First-principles data

Q: What does DFT-HSE06 give for Ti3Pb in #194?
A: The formation energy from the elements is -0.08 eV atom⁻¹.

Q: What does DFT-PBEsol give for CaCrOTe in Pmn21?
A: The formation energy from the elements is -1.39 eV atom⁻¹.